We ran rigid-ion Morse (force field) on SnSi3O8 in C2 and found that its Voigt–Reuss–Hill shear modulus is 21.64 GPa and its Young's modulus (Voigt–Reuss–Hill average) is 37.64 GPa. When Ag4CuNiSb2 in Pmm2 is calculated with MACE-MPA-0 (machine-learned potential), the Voigt–Reuss–Hill shear modulus is 15.10 GPa, the Young's modulus (Voigt–Reuss–Hill average) is 42.77 GPa, the Poisson's ratio (Voigt–Reuss–Hill average) is 0.416, the polycrystalline longitudinal elastic wave velocity vl is 3.379 km s⁻¹, the vt (polycrystal) is 1.282 km s⁻¹ and the Debye temperature (elastic) is 165.2 K.